DFT results

According to DFT (PBEsol), a (11-20) slab of CaAl2Si2 (calcium aluminum silicide) (P-3m1, trigonal) (4.1 Å film) has an electron affinity of 3.72 eV. According to HSE06@PBE, a two-dimensional (2D) nanosheet of gallium telluride (GaTe) (R3m, rhombohedral) (3 layers) (remark: doubtful) has an electron affinity of 3.77 eV. At the r2SCAN meta-GGA level, the HfSiC2(11-20) surface (R3m, rhombohedral) (9.8 Å film) shows an electron affinity of 2.78 eV. According to DFT (PBEsol), a (10-10) slab of GaNbC2 (gallium niobium carbide) (P6_3mc, hexagonal) (14.9 Å film) has an electron affinity of 3.13 eV. According to DFT-LDA, a sheet of MoAsF (R3m) (1 layer) (remark: doubtful) has an electron affinity of 4.86 eV. At the PBE+D3(BJ) level, a (100) slab of GaAl2As3 (gallium aluminum arsenide) (Imm2, orthorhombic) (10.2 Å film) shows an electron affinity of 4.35 eV. According to PBE+D3, the monoclinic bismuth(III) oxide(100) surface (10.8 Å film) has an electron affinity of 2.01 eV. At the DFT (PBEsol) level, the B2 cesium iodide(110) surface (16.5 Å film) shows an electron affinity of 1.70 eV. In experiments on CsI (Pm-3m), the electron affinity is 0.1 eV. According to DFT (PBE), the gallium antimonide-I(110) surface (11.0 Å film) has an electron affinity of 4.08 eV. Experimentally, the (110) surface of GaSb (F-43m) has an electron affinity of 4.06 eV (single crystal, (110) face, photoelectric threshold minus gap). According to PBE+D3, the CdZnNCl(11-20) surface (R3m, rhombohedral) (3.5 Å film) has an electron affinity of 3.57 eV. At the HSE06@PBE level, a (010) slab of silver sulphide (Ag2S) (Cmcm, orthorhombic) (14.8 Å film) shows an electron affinity of 4.07 eV. Measurements on Ag2S (P21/c) find an electron affinity of 3.66 eV. At the r2SCAN meta-GGA level, the GaAl2P2As(010) surface (Imm2, orthorhombic) (17.8 Å film) shows an electron affinity of 4.24 eV.